Cd<sub>2</sub>SeS (space group #156) by r²SCAN+rVV10 -> bulk modulus B<sub>0</sub> 58 GPa